DFT results

DFT-r2SCAN gives the (103) surface of tetragonal Th2SbO2 (I4/mmm, tetragonal) a WF of 2.8 eV.
PBEsol gives MoS2: monolayer MoS2 with 1 Mo, 1 O and 2 H added, structure 456309 an energy referenced to the starting point of 0.92 eV.